rhombohedral Mo3S3Br in R-3, (2-1-13)-oriented surface | r2SCAN+rVV10 | vacuum work function: 5.05 eV
cubic W3Tc in Fm-3m, (110)-oriented surface | r2SCAN | vacuum work function: 4.88 eV